DFT results

1. Cu2WO5 in C2/m: r²SCAN+U volume per atom 13.5 Å³/atom
2. Pr2BiO2 (praseodymium bismuth oxide) in I4/mmm, tetragonal: r2SCAN volume per atom 23.1 Å³/atom
3. Nd2Pt2O7 in Fd-3m: HSE06 density ρ 9.39 g/cm3, E_compound − E_competing phases -86 meV per atom
4. HgCd2O3 (mercury cadmium oxide) in C2/m, monoclinic, temperature: 300, mass of: Hg, mass: 30.0: Boltzmann equation in r²SCAN, with Hg's mass set to 30 coherence fraction κ_C/(κ_P + κ_C) at 300 K from r2SCAN BTE calculations with one element's mass modified 4.84 %, Γ_4ph/Γ_total of heat-carrying phonons at 300 K (r2SCAN, BTE, mass of one element changed) 8.8 %, phonon mean free path at 50% cumulative lattice thermal conductivity at 300 K (BTE, r2SCAN, one element's mass changed) 34.3 nm, κ_L along a at 300 K (BTE, r2SCAN, one element's mass modified) 5.37 W/m-K, r2SCAN lattice thermal conductivity κ_lat in the b direction at 300 K from the Boltzmann transport equation with one element's mass altered 5.87 W/m-K, c-axis lattice thermal conductivity at 300 K from the Boltzmann transport equation in r2SCAN with the atomic mass of one element altered 6.89 W/m-K